Calculated properties

r²SCAN gives Ti2Ru4Ga3 (P-3m1) a resistivity times mean free path along worst axis of 30.7 ×10⁻¹⁶ Ω m².

r²SCAN gives YGeSe (I4/mmm, #139) a colour CIELAB (L*) of 72, a colour CIELAB (a*) of 5, a colour CIELAB (b*) of 13 and a colour CIELAB (C*) of 14.

r2SCAN+rVV10 predicts that C22H18CuLu2N2O18 (P-1, #2) has an electrons per atom (filled shells, Lu 4f) of 14, a band centre from the valence band top (filled shells, Lu 4f) of -2.71 eV, an electrons per atom (filled shells, Cu 3d) of 9.2, a band centre from the valence band top (filled shells, Cu 3d) of -2.14 eV, an electrons per atom (filled shells, C 2p) of 2.3 and a band centre from the valence band top (filled shells, C 2p) of -5.55 eV.

r2SCAN+rVV10 shifted to the HSE06 gap gives C8H3F2NO (P212121, #19) an onset of direct absorption at 1 per μm of 4.31 eV, a calculated onset above band gap of 0.50 eV, an onset of direct absorption at 10 per μm of 4.40 eV, a direct absorption at 589 nm of 0.00 per μm and an efficiency of an ideal solar cell 0.5 μm thick by direct absorption of 0.1 %.

r²SCAN gives the calcium zirconium titanium nitride Ca2ZrTiN4 (P2/m, #10) a mean Bader basin volume (Ca) of 11.3 Å³, a mean Bader basin volume (Zr) of 10.6 Å³, a mean Bader basin volume (Ti) of 8.0 Å³ and a mean Bader basin volume (N) of 14.5 Å³.

r²SCAN gives LiTmSn (P63mc) an elastic constant (C11) of 123 GPa, an elastic constant (C12) of 27.0 GPa, an elastic constant (C13) of 33.1 GPa, an elastic constant (C33) of 104 GPa and an elastic constant (C44) of 54.2 GPa.

r²SCAN gives intermetallic LaAu5Ga2Sn (P4/mmm, #123) a nearest neighbours (Ga–Ga) of 2.50 Å, a nearest neighbours (Au–Ga) of 2.57 Å, a nearest neighbours (Au–Au) of 2.98 Å, a nearest neighbours (Au–Sn) of 2.98 Å and a nearest neighbours (La–Au) of 3.35 Å.

r²SCAN predicts that the thulium silver selenide TmAgSe2 (P212121, #19) has an elastic constant (C44) of 29.5 GPa, an elastic constant (C55) of 29.8 GPa and an elastic constant (C66) of 23.5 GPa.

r²SCAN gives Fr2CdSn (Cmcm) an energy above hull of 0.0 meV/atom, a density of 5.75 g/cm³ and a formation energy with spin-orbit coupling of -0.255 eV/atom.

r2SCAN+rVV10 gives C11H9N3O2 (P21, #4) a mean Bader charge (C) of 0.30 e, a mean Bader charge (H) of 0.21 e, a mean Bader charge (O) of -1.22 e and a mean Bader charge (N) of -0.92 e.

HSE06 gives Rb3ReBr2F6 (C2/m, #12) a calculated least direct gap of 1.49 eV.

HSE06 gives NiMn2O4 (P1) a calculated least direct gap of 1.78 eV.

r²SCAN gives Ca2AuZnN (P21/m) a wavelength (dip in reflectance) of 400 nm and a reflectance (dip in reflectance) of 30 %.

r²SCAN gives the vanadium cobalt nitride V4Co2N (Fd-3m, #227) a field gradient Vzz (Co) of 0.45 ×10²¹ V/m², a field gradient's asymmetry (Co) of 0.00, a quadrupole coupling size (Co) of 4.57 MHz, a highest NQR line (Co) of 0.979 MHz and a field gradient Vzz (N) of 0.02 ×10²¹ V/m².

r²SCAN gives the bismuth niobium oxide Bi7Nb3O18 (P1, #1) an electrons per atom (filled shells, O 2p) of 4.9 and a band centre from the valence band top (filled shells, O 2p) of -2.71 eV.

r2SCAN+rVV10 predicts that AsN4S4F5 (P21/m, #11) has a mean Bader basin volume (As) of 5.4 Å³, a mean Bader basin volume (N) of 14.9 Å³, a mean Bader basin volume (S) of 18.1 Å³ and a mean Bader basin volume (F) of 15.4 Å³.

r²SCAN predicts that the zirconium tantalum carbide ZrTa2C3 (Immm, #71) has an interband ε2 (0.5 eV) of 48, an interband ε2 (0.75 eV) of 18, an interband ε2 (1 eV) of 11, an interband ε2 (1.25 eV) of 9.2, an interband ε2 (1.5 eV) of 8.3 and an interband ε2 (2 eV) of 5.4.

r²SCAN gives ZnGe13Si17P (Pm, #6) a states at the Fermi level per eV per atom of its element (Zn 3d) of 0.048, a states at the Fermi level per eV per atom of its element (Ge 4s) of 0.004, a states at the Fermi level per eV per atom of its element (Ge 4p) of 0.076, a states at the Fermi level per eV per atom of its element (Si 3p) of 0.13 and a states at the Fermi level per eV per atom of its element (P 3p) of 0.26.

r²SCAN predicts that the rubidium plutonium tungsten oxide RbPuWO6 (Imma, #74) has a distance to the next valence band of its spin of 0.00 eV.

r²SCAN predicts that intermetallic CaNi3Zn2 (P6/mmm, #191) has an absorption of a small sphere in water (400 to 700 nm) of 23 μm²/μm³ and an absorption of a small sphere in water (700 to 1350 nm) of 4.5 μm²/μm³.

r²SCAN predicts that NbAlB4 (Immm) has a volume of 8.9 Å³/atom.

r2SCAN+rVV10 gives the barium lanthanum sulfide BaLa2S4 (I-42d, #122) an electrons per atom (filled shells, Ba 5p) of 6.0, a band centre from the valence band top (filled shells, Ba 5p) of -11.57 eV, an electrons per atom (filled shells, La 5d) of 1.8, an electrons per atom (filled shells, La 4f) of 0.2, a band centre from the valence band top (filled shells, La 4f) of -1.22 eV and an electrons per atom (filled shells, S 3p) of 4.9.

r²SCAN predicts that the potassium beryllium phosphide KBeP (C2/m, #12) has an energy above hull of 0.0 meV/atom, a cohesive energy of 3.27 eV/atom and a density of 1.93 g/cm³.

r2SCAN with spin–orbit coupling gives KNa(SH)2 (C2/m) a valence spin splitting of 0.00 meV, a valence spin splitting coefficient α of 0.00 eV Å, a conduction spin splitting of 0.00 meV and a conduction spin splitting coefficient α of 0.00 eV Å.

r²SCAN predicts that intermetallic Ba5Zn2 (C2/c, #15) has a calculated band gap of 0.00 eV.

r²SCAN gives Pt9In2Sb (P4/mmm) a formation energy of -0.37 eV/atom.

r2SCAN shifted to the HSE06 gap gives Gd2Si2O7 (P-1, #2) an onset of direct absorption at 1 per μm of 6.80 eV, a calculated onset above band gap of 0.39 eV, an onset of direct absorption at 10 per μm of 7.39 eV, a direct absorption at 589 nm of 0.00 per μm and an efficiency of an ideal solar cell 0.5 μm thick by direct absorption of 0.0 %.

r²SCAN predicts that intermetallic Ba3In9Bi2 (Immm, #71) has a width of hyperbolic range of 0.00 eV and a mean interband ε2 from 800 to 2500 nm of 38.

r²SCAN gives C15 EuIr2 an interband ε2 (3 eV) of 13 and an interband ε2 (5 eV) of 7.2.

r2SCAN+U gives the nickel iridium oxide NiIr2O6 (P42/mnm, #136) a bulk modulus of 238 GPa.

r²SCAN gives L12 Pd3Au a site moments (Pd) of 0.25 μB.

r²SCAN gives the sodium cadmium germanide Na6CdGe2 (C2/m, #12) a reflectance (450 nm) of 48 %, a reflectance (550 nm) of 48 %, a reflectance (633 nm) of 50 % and a reflectance (650 nm) of 50 %.